bromellite (beryllium oxide), V_{O}, most stable configuration of each charge state
functional: hybrid DFT (HSE06)
remark: not checked against measurements
change in formation energy at a hydrostatic volume change of -1.5% (charge 0): -44 meV
change in formation energy at a hydrostatic volume change of +1.5% (charge 0): 37 meV
change in formation energy at -2% biaxial strain in the (001) plane (charge 0): -112 meV
change in formation energy at +2% biaxial strain in the (001) plane (charge 0): 52 meV
change in formation energy at -1% strain under uniaxial stress along [100] (charge 0): -17 meV
change in formation energy at +1% strain under uniaxial stress along [100] (charge 0): 13 meV

α-aluminum oxide, (H_{i} + Si_{Al}) complex, most stable configuration of each charge state
functional: hybrid DFT (HSE06)
remark: the pair may not be bound; not checked against measurements
change in formation energy at a hydrostatic volume change of -1.5% (charge +2, Fermi level at the valence band top): 34 meV
change in formation energy at a hydrostatic volume change of +1.5% (charge +2, Fermi level at the valence band top): -34 meV
change in formation energy at -2% biaxial strain in the (001) plane (charge +2, Fermi level at the valence band top): 140 meV
change in formation energy at +2% biaxial strain in the (001) plane (charge +2, Fermi level at the valence band top): 274 meV
change in formation energy at -1% strain under uniaxial stress along [100] in the most favourable orientation (charge +2, Fermi level at the valence band top): 8 meV
change in formation energy at +1% strain under uniaxial stress along [100] in the most favourable orientation (charge +2, Fermi level at the valence band top): 19 meV

rutile germania (P42/mnm, no. 136), Ga_{Ge}, most stable configuration of each charge state
functional: hybrid DFT (HSE06)
remark: not checked against measurements
change in formation energy at a hydrostatic volume change of -1.5% (charge -1, Fermi level at the valence band top): 76 meV
change in formation energy at a hydrostatic volume change of +1.5% (charge -1, Fermi level at the valence band top): -73 meV
change in formation energy at -2% biaxial strain in the (001) plane (charge -1, Fermi level at the valence band top): 132 meV
change in formation energy at +2% biaxial strain in the (001) plane (charge -1, Fermi level at the valence band top): -95 meV
change in formation energy at -1% strain under uniaxial stress along [100] (charge -1, Fermi level at the valence band top): 22 meV
change in formation energy at +1% strain under uniaxial stress along [100] (charge -1, Fermi level at the valence band top): -10 meV

zincblende Si0.5Ge0.5 (F-43m, no. 216), (F_{i} + P_{Ge}) complex, alloy with ordered site occupancies, energetically preferred defect structure taken separately for each charge
functional: hybrid DFT (HSE06)
remark: not checked against measurements
change in formation energy at a hydrostatic volume change of -1.5% (charge 0): 17 meV
change in formation energy at a hydrostatic volume change of +1.5% (charge 0): -19 meV
change in formation energy at -2% biaxial strain in the (001) plane in the most favourable orientation (charge 0): 28 meV
change in formation energy at +2% biaxial strain in the (001) plane in the most favourable orientation (charge 0): -35 meV
change in formation energy at -1% strain under uniaxial stress along [110] in the most favourable orientation (charge 0): 6 meV
change in formation energy at +1% strain under uniaxial stress along [110] in the most favourable orientation (charge 0): -11 meV

wurtzite AlN (P63mc), O on N's site next to O on N's site, in its lowest form at each charge
functional: hybrid DFT (HSE06)
remark: not checked against measurements
change in formation energy at a hydrostatic volume change of -1.5% (charge -2, Fermi level at the valence band top): 195 meV
change in formation energy at a hydrostatic volume change of +1.5% (charge -2, Fermi level at the valence band top): -204 meV
change in formation energy at -2% biaxial strain in the (001) plane (charge -2, Fermi level at the valence band top): 761 meV
change in formation energy at +2% biaxial strain in the (001) plane (charge -2, Fermi level at the valence band top): -861 meV
change in formation energy at -1% strain under uniaxial stress along [100] in the most favourable orientation (charge -2, Fermi level at the valence band top): 150 meV
change in formation energy at +1% strain under uniaxial stress along [100] in the most favourable orientation (charge -2, Fermi level at the valence band top): -153 meV

zincblende zinc sulphide, (V_{S} + V_{S}) complex, most stable configuration of each charge state
functional: hybrid DFT (HSE06)
remark: not checked against measurements
change in formation energy at a hydrostatic volume change of -1.5% (charge +2, Fermi level at the valence band top): 32 meV
change in formation energy at a hydrostatic volume change of +1.5% (charge +2, Fermi level at the valence band top): -58 meV
change in formation energy at -2% biaxial strain in the (001) plane in the most favourable orientation (charge +2, Fermi level at the valence band top): 55 meV
change in formation energy at +2% biaxial strain in the (001) plane in the most favourable orientation (charge +2, Fermi level at the valence band top): 31 meV
change in formation energy at -1% strain under uniaxial stress along [110] in the most favourable orientation (charge +2, Fermi level at the valence band top): 43 meV
change in formation energy at +1% strain under uniaxial stress along [110] in the most favourable orientation (charge +2, Fermi level at the valence band top): 12 meV

alpha-quartz silica (P3221, no. 154), (V_{O} + P_{Si}) complex, most stable configuration of each charge state
functional: hybrid DFT (HSE06)
remark: not checked against measurements
change in formation energy at a hydrostatic volume change of -1.5% (charge +1, Fermi level at the valence band top): -85 meV
change in formation energy at a hydrostatic volume change of +1.5% (charge +1, Fermi level at the valence band top): 96 meV
change in formation energy at -2% biaxial strain in the (001) plane (charge +1, Fermi level at the valence band top): -198 meV
change in formation energy at +2% biaxial strain in the (001) plane (charge +1, Fermi level at the valence band top): 273 meV
change in formation energy at -1% strain under uniaxial stress along [100] in the most favourable orientation (charge +1, Fermi level at the valence band top): -90 meV
change in formation energy at +1% strain under uniaxial stress along [100] in the most favourable orientation (charge +1, Fermi level at the valence band top): 35 meV

disilicon dinitride oxide (Si2N2O) (Cmc21, no. 36), (V_{Si} + O_{N}) complex, most stable configuration of each charge state
functional: hybrid DFT (HSE06)
remark: not checked against measurements
change in formation energy at a hydrostatic volume change of -1.5% (charge +1, Fermi level at the valence band top): -150 meV
change in formation energy at a hydrostatic volume change of +1.5% (charge +1, Fermi level at the valence band top): 134 meV
change in formation energy at -2% biaxial strain in the (001) plane (charge +1, Fermi level at the valence band top): -692 meV
change in formation energy at +2% biaxial strain in the (001) plane (charge +1, Fermi level at the valence band top): 499 meV
change in formation energy at -1% strain under uniaxial stress along [100] (charge +1, Fermi level at the valence band top): -111 meV
change in formation energy at +1% strain under uniaxial stress along [100] (charge +1, Fermi level at the valence band top): 98 meV

diamond cubic Si (Fd-3m), Ta on Si's site, in its lowest form at each charge
functional: hybrid DFT (HSE06)
change in formation energy at a hydrostatic volume change of -1.5% (charge +1, Fermi level at the valence band top): 4 meV
change in formation energy at a hydrostatic volume change of +1.5% (charge +1, Fermi level at the valence band top): -11 meV
change in formation energy at -2% biaxial strain in the (001) plane in the most favourable orientation (charge +1, Fermi level at the valence band top): 59 meV
change in formation energy at +2% biaxial strain in the (001) plane in the most favourable orientation (charge +1, Fermi level at the valence band top): 112 meV
change in formation energy at -1% strain under uniaxial stress along [110] in the most favourable orientation (charge +1, Fermi level at the valence band top): 9 meV
change in formation energy at +1% strain under uniaxial stress along [110] in the most favourable orientation (charge +1, Fermi level at the valence band top): -26 meV

monoclinic gallium sesquioxide, gallium-site technetium, in its lowest form at each charge
functional: hybrid DFT (HSE06)
remark: the supercell may bias an open shell's anisotropy; not checked against measurements
change in formation energy at a hydrostatic volume change of -1.5% (charge +1, Fermi level at the valence band top): 62 meV
change in formation energy at a hydrostatic volume change of +1.5% (charge +1, Fermi level at the valence band top): -59 meV
change in formation energy at -2% biaxial strain in the (001) plane (charge +1, Fermi level at the valence band top): 107 meV
change in formation energy at +2% biaxial strain in the (001) plane (charge +1, Fermi level at the valence band top): -15 meV
change in formation energy at -1% strain under uniaxial stress along [100] (charge +1, Fermi level at the valence band top): 5 meV
change in formation energy at +1% strain under uniaxial stress along [100] (charge +1, Fermi level at the valence band top): -2 meV

NiSi2 (Fm-3m), Pt on Ni's site
functional: DFT-PBEsol
remark: not checked against measurements
change in formation energy at a hydrostatic volume change of -1.5%: 140 meV
change in formation energy at a hydrostatic volume change of +1.5%: -132 meV
change in formation energy at -2% biaxial strain in the (001) plane: 103 meV
change in formation energy at +2% biaxial strain in the (001) plane: -113 meV
change in formation energy at -1% strain under uniaxial stress along [100]: 14 meV
change in formation energy at +1% strain under uniaxial stress along [100]: -16 meV

o-hafnia (Pca21, no. 29), W_{Hf}, most stable configuration of each charge state
functional: hybrid DFT (HSE06)
remark: the supercell may bias an open shell's anisotropy; not checked against measurements
change in formation energy at a hydrostatic volume change of -1.5% (charge +1, Fermi level at the valence band top): -98 meV
change in formation energy at a hydrostatic volume change of +1.5% (charge +1, Fermi level at the valence band top): 84 meV
change in formation energy at -2% biaxial strain in the (001) plane (charge +1, Fermi level at the valence band top): -170 meV
change in formation energy at -1% strain under uniaxial stress along [100] (charge +1, Fermi level at the valence band top): -6 meV
change in formation energy at +1% strain under uniaxial stress along [100] (charge +1, Fermi level at the valence band top): -1 meV